amorphous HfO$_2$ surface bearing 6.7 OH groups per nm², reaction O-H* + Hf(NMe2)4 → O-Hf(NMe2)3* + HNMe2 (Hf(NMe2)4 = tetrakis(dimethylamido)hafnium) at a full inhibitor layer of trichloro(propyl)silane (bound by Si(nPr)Cl3 + H* → SiC3H7Cl2* + HCl; 2.5 per nm²), supercell area 1.19 nm², p$_{gas}$ = 10 Pa | transition-state theory on ωB97M-V//r²SCAN+rVV10 (remark: not checked against measurements; a higher saddle may lie on the way; a surface atom is drawn up, over an unknown barrier; an unconfirmed saddle; one patch of a glass that a learned potential made; other bonds change too; the separated products may be too high; with estimated vibrations) | log10 of the net rate per site in s⁻¹, ignoring competing reactions (150 °C): -15.8 | log10 of the net rate per site in s⁻¹, ignoring competing reactions (250 °C): -14.0 | log10 of the net rate per site in s⁻¹, ignoring competing reactions (350 °C): -12.8
wurtzite AlN in which Mg replaces 12.5% of the cations and 4.17% of the N sites are left vacant for charge compensation, fully relaxed, single Al$_{42}$Mg$_6$N$_{46}$ SQS | r²SCAN+rVV10 | mean Born effective charge of Al (perpendicular to c): 2.50 e | mean Born effective charge of Al (along c): 2.63 e | mean Born effective charge of Mg (perpendicular to c): 1.81 e | mean Born effective charge of Mg (along c): 1.96 e | mean Born effective charge of N (perpendicular to c): -2.51 e | mean Born effective charge of N (along c): -2.66 e
hafnium zirconium oxide (HfZrO$_4$) (Pc), Mn$_{\mathrm{Hf}}$, overall spin moment 3 μB when the defect charge is 0, 4 μB when it is -1 | DD-r²SCAN (remark: such values missed their lab check) | relaxation energy (charge 0, from the geometry of charge -1): 1.31 eV | Huang Rhys factor (charge 0, from the geometry of charge -1): 30 | effective phonon energy (charge 0, along the 0/-1 configuration coordinate): 39 meV | relaxation energy (charge -1, from the geometry of charge 0): 1.61 eV | Huang Rhys factor (charge -1, from the geometry of charge 0): 43 | effective phonon energy (charge -1, along the 0/-1 configuration coordinate): 34 meV
amorphous Ga-Zn oxide (Ga:Zn = 2:1), O atom (bonded to 2 Ga and 1 Zn at 1.82 to 2.00 Å), defect-free, quenched sample 1 | LAK on r²SCAN geometries (remark: such values missed their lab check; a learned potential made the glass) | quadrupole coupling C_Q of ¹⁷O: 4.57 MHz
As_Si at the Σ11 (113)[1-10] symmetric tilt grain boundary in CaF2-type CoSi$_2$, substitutional at the most compressed Si site, one solute per 0.94 nm² | r2SCAN (remark: not checked against measurements) | segregation energy from a substitutional site in bulk CoSi2 (negative if bound): 0.36 eV
amorphous In-Ga-Zn oxide (In:Ga:Zn = 5:1:6), O atom (bonded to 2 In and 2 Zn; 3.80 Å from the defect) at an O vacancy holding two H (charge 0; as two H on metals; the missing O was bonded to 1 In and 3 Zn; nearest metals Zn at 1.9 Å, Zn at 1.9 Å, In at 2.1 Å, Zn at 2.2 Å and In at 3.6 Å) | LAK on r²SCAN geometries (remark: such values missed their lab check; a learned potential made the glass) | quadrupole coupling C_Q of ¹⁷O: -3.09 MHz
missing oxygen atom near the interface of o-Hf$_{0.5}$Zr$_{0.5}$O$_2$(100) on a-SiO$_2$, 0.3 Å into the orthorhombic Hf0.5Zr0.5O2 from interface 1, at a site bonded to 1 Hf + 1 Si + 1 Zr | HSE06 (remark: one site in one model) | net spin moment (charge state +2): 0.00 μB | shortest distance across the vacancy, Si-Zr (charge state +2): 3.71 Å
the gas-phase reaction Ba(NMe2)2 → BaH(NMe2) + MeN=CH2 | PBE0-D3(BJ) | magnitude of the transition state's imaginary frequency: 121 cm-1 | C-H distance in the transition state (breaking bond): 2.726 Å | Ba-N distance in the transition state (breaking bond): 2.776 Å | Ba-H distance in the transition state (forming bond): 2.334 Å
InGaZnO$_4$ (amorphous, low density, 4.75 g/cm³), Ga atom (bonded to 4 O at 1.82 to 1.88 Å), defect-free quenched configuration #1 | LAK on r²SCAN geometries (remark: such values missed their lab check; a learned potential made the glass) | quadrupole coupling C_Q of ⁷¹Ga: -13.4 MHz
an O vacancy near the interface of amorphous SiO2 on amorphous InGaZnO4, 6.3 Å into the amorphous InGaZnO4 from interface 2, total charge 0, reaction: the O vacancy + H2 → 2 H on its cations | r²SCAN+rVV10 + transition-state theory with a kT/h prefactor (remark: one path at one site in one model; the products have a lower arrangement; not checked against measurements) | log10 of the zero-point-corrected reverse rate per second (at 125 °C): 5.2 | log10 of the zero-point-corrected reverse rate per second (at 400 °C): 8.6
gaseous MoOBr2, name: dibromooxomolybdenum | ωB97M-V//ωB97X-D3(BJ) (remark: the singlet is spin-contaminated, so the true gap is probably about twice this) | electronic energy of the singlet relative to the triplet: 0.28 eV
aluminum nitride (AlN), Ca$_{\mathrm{Al}}$, 1E20 defects/cc, defect charge -1, free-carrier scattering off | r²SCAN + T-matrix and Boltzmann transport (remark: this method missed its lab check on dopants that give free carriers) | mean phonon-defect scattering rate from the mass change alone (2 THz): 0.028 ns⁻¹ | mean phonon-defect scattering rate from the mass change alone (3 THz): 0.16 ns⁻¹ | mean phonon-defect scattering rate from the mass change alone (4 THz): 0.58 ns⁻¹ | mean phonon-defect scattering rate from the mass change alone (6 THz): 5.8 ns⁻¹ | mean phonon-defect scattering rate from the mass change alone (8 THz): 23 ns⁻¹ | mean phonon-defect scattering rate from the mass change alone (12 THz): 19 ns⁻¹
EtSH adsorbed on Si(111), with one Cl on each top Si atom, molecular adsorption, coverage 0.87 nm⁻² | rev-vdW-DF2//r²SCAN+rVV10 (remark: not checked against measurements) | adsorption energy (negative if bound): -0.25 eV
amorphous TiO$_2$ surface bearing 4.1 OH groups per nm², reaction C2H5O* → C2H4 + O* + H* at a full inhibitor layer of ethanol (bound by EtOH + OH* → C2H5O* + H2O; 4.1 per nm²), surface cell area 1.46 nm² | transition-state theory on ωB97M-V//r²SCAN+rVV10 (remark: r2SCAN+rVV10 missed its lab check on layers' densities and losses; one patch of a glass that a learned potential made) | Arrhenius activation energy of the forward reaction (250 °C): 1.62 eV | log10 of the rate constant of the forward reaction in s⁻¹ (250 °C): -3.3 | log10 of the reverse rate constant in s⁻¹ (250 °C): -3.4 | Arrhenius activation energy of desorption of the gaseous product (250 °C): 0.38 eV | log10 of the rate constant of desorption of the gaseous product in s⁻¹ (250 °C): 11.4
OSG (SiCOH) with one methyl group per three Si atoms (modeled as Si$_{30}$C$_{10}$O$_{55}$H$_{30}$), one CO molecule, single-cell bottleneck, center-to-nearest-atom distance 1.69 Å in the pristine glass, closest approach 2.41 Å between O and H | rev-vdW-DF2 on r²SCAN+rVV10 geometries (remark: not checked against measurements; the glass is a bond-switching model) | barrier to permeation (highest point of the easiest path through the glass, relative to the free gas): 0.48 eV
a-InGaZnO (In:Ga:Zn = 1:1:2), O atom (neighbours Zn at 1.93 Å (which has 4 O), Zn at 2.01 Å (4 O), Zn at 2.03 Å (4 O), In at 2.11 Å (5 O)), defect-free quenched configuration #2 | r²SCAN ΔSCF (remark: not checked against measurements; a learned potential made the glass) | core-level O 1s binding-energy shift (relative to its element's mean in the defect-free film): 0.27 eV